Formula, Symmetry, System, Method, Remark, Result
ordered Hf0.5Zr0.5O2, Pc, "substitutional Al impurity at the Zr site neighboring a substitutional La impurity at the Zr site, polar orthorhombic phase, Hf and Zr in alternate (001) planes, charge -2, atom: O with 2 Hf at 2.02 to 2.18 Å and 1 Zr at 2.05 Å, 2.9 Å from the defect", HSE06 ΔSCF on r2SCAN geometries, such values missed their lab check, O 1s binding energy shift with respect to the corresponding site in the pristine bulk -1.12 eV; O 1s BE shift referenced to the mean over O sites in the pristine host -0.89 eV
"thermal ALD of NiAl on Al-terminated NiAl(100) from Ni(iPr-amd)2, then Al(CH3CH(CH2)CH3)3", -, "doses: 10 Pa for 2 s then 100 Pa for 10 s, with 5 s purges, iPr-amd: N,N'-diisopropylacetamidinate", a mean-field microkinetic model on RPBE//rev-vdW-DF2 (worse than guessing on published processes), "this model missed its lab check; the model has no sink for the precursor's carbon, so any that stays limits growth; no growth of NiAl; that may be false, as this functional puts deposition too far uphill; not yet steady", net Al loading per cycle at T = 100 °C 0.0071 atoms/nm²; net Ni loading per cycle at T = 100 °C 0.00 atoms/nm²; net Al loading per cycle at T = 200 °C 0.015 atoms/nm²; net Ni loading per cycle at T = 200 °C 0.00 atoms/nm²; net Al loading per cycle at T = 300 °C 0.10 atoms/nm²; net Ni loading per cycle at T = 300 °C 0.00 atoms/nm²
gaseous AlHMe, -, name: hydrido(methyl)aluminium, binary-encounter-Bethe (BEB) theory on Hartree-Fock orbitals with an ωB97M-V threshold, this method missed its lab check, peak electron-impact TICS 7.25 Å²
α-quartz SiO2, P3221, "Te on O's site, charge +1, spin 1/2, about C1 symmetry, nucleus: O with 2 Si at 1.62 to 1.63 Å, 3.12 Å from the atom with the most spin", HSE06, -, p contribution to the site's PAW-sphere spin magnetisation 0.024 electrons
Langmuir–Hinshelwood step H2O* + Cl* → HCl* + OH* on the (111) surface of Ir precovered with 7.8 Cl per nm², -, 1.03 nm² cell, r2SCAN+rVV10//rev-vdW-DF2, "not checked against measurements; the layer rearranges into a higher form than its reference, and a lower one may exist; the search may have missed a lower arrangement of the layer", ΔE of reaction with adsorbates at infinite separation 1.34 eV
MoCp2Cl2 adsorbed on Mo(110) precovered with 14.3 Al per nm², -, 1.75 nm² cell, optB88-vdW//rev-vdW-DF2, the same calculation in rev-vdW-DF2 missed its lab check on clean surfaces, adsorption energy ΔE_ads (exothermic negative) -1.63 eV
"amorphous mixed oxide of indium, gallium and zinc in the atomic proportions 1:1:2", -, "Zn atom (bonded to 4 O at 1.92 to 2.00 Å), defect-free, quenched sample 8", HSE06 on r2SCAN geometries, "such values missed their lab check; a learned potential made the glass; the sign means little, as η is near 1", ⁶⁷Zn NQCC (C_Q) 14.3 MHz
amorphous ternary oxide containing gallium and zinc in a mole ratio of 1 to 2, -, "Ga atom (bonded to 4 O; 3.13 Å from the defect) at interstitial H (charge -1; as H on metal; nearest metals Zn at 1.7 Å, Zn at 1.7 Å, Zn at 2.6 Å, Ga at 2.7 Å and Zn at 2.7 Å)", r2SCAN, such values missed their lab check; a learned potential made the glass; usually not the lowest form at this charge, C_Q(⁷¹Ga) 25.1 MHz; asymmetry η_Q of the quadrupole coupling tensor 0.64
MoI4 adsorbed on the Si-terminated Mo3Si(110) surface pre-covered by 14.8 H nm⁻², -, 1.35 nm² cell, rev-vdW-DF2, "the layer rearranges into a higher form than its reference, and a lower one may exist; an adsorbed state may be short-lived", net adsorbate charge (Bader partitioning of the electron density) -0.62 e; ΔWF on adsorption -0.38 eV; highest harmonic vibrational frequency of the adsorbate 215 cm⁻¹
Hf-site Al near the a-HfO2/a-Al2O3 interface, -, "5.5 Å into the amorphous HfO2 from interface 2, at a site bonded to 6 O", HSE06, one site in one model; a metastable level; involves a charge at which the stack's own anions bond to each other; this method missed its lab check; includes rebonding, "vertical charge transition level above the VBM of amorphous HfO2 (charge +1 → 0) 5.38 eV; E(q = 0, geometry of q = +1) − E(q = 0, relaxed geometry) 3.98 eV; offset ΔQ of the potential energy minima in the configuration coordinate diagram, +1/0 6.0 amu^½ Å"
AlTa2C, P6_3/mmc, "vacancy-mediated Si diffusion, on Al's site, paired with a vacancy of Al", r2SCAN, not checked against measurements; activation energies built on it missed their lab check, migration energy in the (001) plane 0.74 eV; energy of the highest solute–vacancy exchange transition state above the lowest-energy solute–vacancy pair 0.46 eV
monoclinic HfO2, P2_1/c, "substitutional Mg impurity at the Hf site neighboring a substitutional Sn impurity at the Hf site, in its lowest form at each charge", DD-r2SCAN, not checked against measurements, "defect relaxation volume for q = 0 -0.4 Å³; strain derivative of the formation energy in charge state 0 under tensile biaxial strain in the (001) plane 50 meV/%; strain derivative of the defect formation energy under uniaxial tension along [100], charge state 0 -20 meV/%"
IrSi, Pnma, "interstitial P, another low site, P takes a site of Si and pushes that atom out, P next to 6 Ir and 2 Si, host Si displaced off the lattice sites, 0.06 Å from the nearest ideal Si site", r2SCAN, "not checked against measurements; the lowest interstitial has a host atom off its site, which may take a high barrier to reach", "E − E_ref (no ZPE, ref. = most stable site in r2SCAN, with P adjacent to 6 Ir + 2 Si and host Si moved off-lattice) 0.13 eV"
layered hexagonal (held flat) GaN with Mg on 8.33% of the cation sites and Si on 8.33% of the cation sites, -, "clamped to the wurtzite phase's (0001) plane at -2% biaxial strain, one quasi-random Ga40Mg4Si4N48 cell", HSE06 on r2SCAN+rVV10 geometries, not checked against measurements, "E_VBM − E_VBM(wurtzite film), aligned at the anions -0.06 eV; energy of the lowest unoccupied state measured from the wurtzite film's, with the anions as the common reference -0.12 eV"
OH-terminated amorphous InGaZnO4 (6.9 OH nm⁻²), -, "Cl atom (in Cl3HOTa; bonded to Ta; accepting an H bond from O; one of 2 alike) of the adsorbed product of the step O-TaCl4* + H2O → O-TaCl3(OH)* + HCl (earlier: TaCl5 binds at O-H and loses Cl as HCl), coverage 0.86 per nm²", HSE06 ΔSCF on r2SCAN+rVV10 geometries, "not checked against measurements; one small patch, and a learned potential made the glass; the surface is metastable, as it has a lower form; the product may have lower forms", "core-level Cl 2p3/2 binding-energy shift relative to Cl bonded to Ta in gaseous TaCl5, a mean over 5 such atoms -2.37 eV"
Zn on Hf's site near the interface of amorphous HfO2 on amorphous InGaZnO4, -, "5.5 Å into the amorphous HfO2 from interface 2, at a site bonded to 7 O", r2SCAN, one site in one model; involves a charge at which the stack's own anions bond to each other; the same calculation in HSE06 missed its lab check, "E_t − E_v (0/-2), a-InGaZnO4 0.87 eV"
CH2CH2CH2CH2CH2 ring adsorbed on Rh(100), -, -, optB88-vdW//rev-vdW-DF2, the same calculation in rev-vdW-DF2 missed its lab check, adsorption energy ΔE_ads (exothermic negative) -0.75 eV; formation energy relative to CH4(g) and H2(g) 2.73 eV
zinc-blende GaAs, F-43m, "Zn on Ga's site next to a vacancy of As, net spin 1 μB at charge -1 and 0 μB at charge -2", r2SCAN, one charge is never the lowest (negative U); such energies were too low in their lab check, "E_opt (vertical), electron photoionization to the conduction band from charge -2 0.45 eV; vertical emission energy for radiative hole capture at charge state -2 0.51 eV"
NaCl, Fm-3m, "cleavage on the (100) plane, cut between atomic planes 2.80 Å apart, with Na and Cl outermost on both sides", r2SCAN, on a k-mesh that may miss the band edges, computed bandgap at a rigid opening displacement of 0.39 Å 5.89 eV
precursor complex of the gas-phase O-atom transfer Ru(CO)3 + N2O → RuO(CO)3 + N2, -, singlet, ωB97M-V//ωB97X-D3(BJ), not checked against measurements, "enthalpy minus the summed enthalpies of the isolated reactants, all at 298 K -77.6 kJ mol⁻¹"
Cl scission step SiClOC(CH3)(CHC(CH3)(O))* → SiOC(CH3)(CHC(CH3)(O))* + Cl* on the Co/Si termination of CoSi2(110), -, -, harmonic transition-state theory on RPBE//rev-vdW-DF2, -, "log10 of the forward rate constant in s⁻¹ at 200 °C 1.1; log10 of the forward rate constant in s⁻¹ at 300 °C 3.2; log10 of the forward rate constant in s⁻¹ at 400 °C 4.6; log10 of the reverse rate constant in s⁻¹ at 300 °C, per site at unit coverages 4.7"
SiBr4 + Al(C2H5)3 → SiBr3CH2CH3 + Al(C2H5)2Br ligand-exchange transition state in the gas phase, -, singlet path, ωB97X-D3(BJ), -, length of the forming Al–Br bond 2.49 Å; MBO of the forming Al–Br bond 0.48
gas-phase ligand exchange between RuOF4 and SiH(CH3)3 to form RuH(O)F3 and SiF(CH3)3, -, -, transition-state theory with Eckart tunneling on r2SCAN-D4//ωB97X-D3(BJ), not checked against measurements; a lower saddle may exist, log10(k_∞/cm³ molecule⁻¹ s⁻¹) at 100 °C -16.6; log10(k_∞/cm³ molecule⁻¹ s⁻¹) at 200 °C -16.2; log10(k_∞/cm³ molecule⁻¹ s⁻¹) at 300 °C -15.9; log10(k_∞/cm³ molecule⁻¹ s⁻¹) at 400 °C -15.7
w-AlN, -, "substitutional Hg impurity at the Al site, charge +1, spin 1, about Cs symmetry, nucleus: Al with 4 N at 1.88 to 1.90 Å, 1.9 Å from the atom with the most spin", DD-PBE0 on HSE06 geometries, -, e²qQ/h of ²⁷Al 4.43 MHz; net unpaired spin inside the atomic Voronoi polyhedron -0.001 electrons